Computed values

Task: estimate the PET-OMAD-S (machine-learned potential) result for high quartz (SiO2).
Answer: E − E(P212121) 9.51 meV per atom